DFT results

| Formula | Space group | System | Theory | Remark | Result |
|---|---|---|---|---|---|
| tetragonal HfTa2Ge2 | No. 127 | - | DFT-PBEsol | without LO-TO splitting | ω_max(Γ) 277 cm-1 |
| spinel GeCu2O4 | - | Cr dopant on a Cu site, 1 in 8 | DFT-r2SCAN | - | a 5.655 Å; lattice parameter c 9.158 Å; average of the 4 shortest interatomic distances from the doping site 1.971 Å; per-atom volume change ΔV/V_0 -3.557 % |
| ZrTiTe4 | P2/m | Cu substituting for Ti, 1 in 4 | DFT (LDA) | - | mean density of states in a window of roughly ±0.4 eV centred on E_F 0.499 states/eV per atom |
| CaPt2 | P63/mmc | (10-10) surface, 13.9 Å film | DFT-HSE06 | - | WF 3.21 eV |